| Compound | Symmetry | System | Theory | Remark | Result |
|---|---|---|---|---|---|
| AgCs3F4 | Immm, No. 71 | - | TPSS | doubtful: it includes the strain energy of another functional's geometry | formation enthalpy -2.18 eV per atom |
| AuMgCsSe2 | Cmme, No. 67 | - | PET-OMat-S (machine-learned potential) | - | formation enthalpy -1.00 eV per atom |
| ZnCuEu2 | R3m, No. 160 | - | HSE06+D3(BJ) | - | lowest ω_opt(Γ) (< 0 if imaginary) 50.19 cm-1 |
| AgGaP2Se6 | C2 | - | rVV10 | - | polycrystalline shear modulus in the Voigt-Reuss-Hill approximation 13.35 GPa; isotropic Young's modulus in the Voigt–Reuss–Hill (VRH) scheme 34.91 GPa; highest Gamma-point phonon wavenumber of the calculated cell 416.8 cm-1; ν_VRH 0.307 |
| InPt2Ti2Sb | I-42d, No. 122 | - | r²SCAN+SOC | - | hole effective mass (harmonic mean over directions) 0.750 m₀ |
| Ga2CuLaMg | I-4m2, No. 119 | - | MACE-MPA-0 (machine-learned potential) | - | polycrystalline shear modulus in the Voigt-Reuss-Hill approximation 30.74 GPa; isotropic Young's modulus in the Voigt–Reuss–Hill (VRH) scheme 78.71 GPa; second-order elastic constant C11 91.29 GPa; second-order elastic constant C12 41.46 GPa; second-order elastic constant C13 48.07 GPa; second-order elastic constant C33 79.99 GPa |
| OsNaRbO4 | I-4, No. 82 | - | WC | - | formation enthalpy -1.43 eV per atom |
| ScAlN2 | C2/m, No. 12 | biaxially strained by -1.5% in the (100) plane | SevenNet-l3i5 (machine-learned potential) | - | volume per atom 9.9 Å³/atom |